Computed values

A Ge dangling bond (backed by two Si and one Ge) (charge -1; 0.7 Å into the Si0.5Ge0.5 from the interface; nearest its centre are Ge at 0.0 Å, Si at 2.5 Å and Si at 2.5 Å) in a stack of SiO2/relaxed Si0.5Ge0.5(001) was studied in PBEsol on HSE06 geometries (remark: atoms' shifts narrowly missed their lab check; one small model of the interface; the alloy is an ordered stand-in), where its defect-induced initial-state Ge 2p CLS of a single atom at 0.0 Å from the centre of the defect equals -1.15 eV, its change in Si 2p binding energy on introducing the defect (initial-state model, single atom, lower in value of 2 kinds of site 2.5 Å from the defect centre) equals -0.69 eV, its defect-induced Si 2p BE shift without final-state effects (one atom 2.5 Å from the defect center, higher signed value of the 2 site types there) equals -0.53 eV, its defect-induced initial-state Ge 2p CLS of a single atom at 2.5 Å from the centre of the defect equals -0.53 eV, its defect-induced initial-state O 1s CLS of a single atom at 3.1 Å from the centre of the defect equals -0.38 eV and its change in O 1s binding energy on introducing the defect (initial-state model, single atom, lower in value of 2 kinds of site 3.4 Å from the defect centre) equals -0.59 eV. A Ge dangling bond (backed by two Si and one Ge) (charge 0; spin moment 1 μB; 1.4 Å into the Si0.25Ge0.75 from the interface; nearest its centre are Ge at 0.0 Å, Si at 2.4 Å and Si at 2.4 Å) in a stack of SiO2 on relaxed Si0.25Ge0.75(001) was studied in PBEsol on HSE06 geometries (remark: atoms' shifts narrowly missed their lab check; one small model of the interface; the alloy is an ordered stand-in), where its average initial-state Ge 2p BE shift due to the defect for 2 atoms 3.5 Å from its center equals 0.03 eV, its defect-induced initial-state O 1s CLS of a single atom at 3.5 Å from the centre of the defect equals -0.01 eV, its defect-induced initial-state Si 2p CLS of a single atom at 3.7 Å from the centre of the defect equals -0.01 eV, its defect-induced initial-state O 1s CLS of a single atom at 3.7 Å from the centre of the defect equals -0.01 eV, its average initial-state Si 2p BE shift due to the defect for 2 atoms 3.9 Å from its center equals 0.01 eV and its average initial-state Ge 2p BE shift due to the defect for 2 atoms 4.0 Å from its center equals 0.01 eV.